We ran SevenNet-0 (machine-learned potential) on PdAuAgIn (P42/mmc) and found that its shear modulus (Hill average) is 15.98 GPa, its Young's modulus (Hill average) is 45.80 GPa, its elastic constant C11 is 131.7 GPa, its elastic constant C12 is 105.3 GPa, its elastic constant C13 is 106.1 GPa and its elastic constant C33 is 132.0 GPa.
We ran PET-MAD-S 1.6 (machine-learned potential) on Ra2Be4As3P (Amm2) and found that its shear modulus (Hill average) is 36.81 GPa, its Young's modulus (Hill average) is 90.66 GPa, its highest zone-centre vibration of the computed cell is 531.0 cm⁻¹, its energy of mixing from RaBe2P2 and RaBe2As2 in the I4/mmm structure is -1.508 meV/atom, its Poisson's ratio (Hill average) is 0.231 and its longitudinal speed of sound in a polycrystal is 4.185 km/s.